First-principles data

W4Mo (R-3m) | DFT-PBEsol | lattice constant a: 4.453 Å | c: 13.64 Å
(110)-oriented half-Heusler TiNiSi surface, 5.9 Å thin film | DFT-PBEsol | mean nearest-neighbour distance: 2.316 Å | film thickness (nucleus to nucleus): 3.900 Å | minimum atomic pair distance r_min: 2.295 Å
TaNb4CN4 (P-6m2) | DFT-PBE | lattice constant a: 2.977 Å | c: 14.39 Å
Cs2IBr (I4/mmm), point defect Se_Br, (001)-oriented, in-plane biaxial strain of -0.8%, 1 of 8 sites doped | DFT-PBEsol | total magnetic moment per cell: 1 μ_B | largest local magnetic moment (spin contribution): 0.329 μ_B